[LAK on r2SCAN geometries] amorphous InGaZnO4 of low density (4.75 g/cm³), O atom (of those within 4 Å) whose 1s level changes most at an O vacancy (charge 0) (remark: such values missed their lab check; a learned potential made the glass; some sites aren't minima in HSE06; some sites include a lasting rearrangement of the glass): size of the quadrupole coupling C_Q of ¹⁷O (mean over 30 sites) = 4.19 MHz, size of the quadrupole coupling C_Q of ¹⁷O (lowest of 30 sites) = 2.46 MHz, size of the quadrupole coupling C_Q of ¹⁷O (highest of 30 sites) = 5.74 MHz, scatter (1σ) of the size of the quadrupole coupling C_Q of ¹⁷O (over 30 sites) = 0.90 MHz, size of the quadrupole coupling C_Q of ¹⁷O (mean over the 5 sites where it's bonded to 2 In and 1 Ga) = 4.50 MHz, size of the quadrupole coupling C_Q of ¹⁷O (mean over the 5 sites where it's bonded to 2 In and 1 Zn) = 4.35 MHz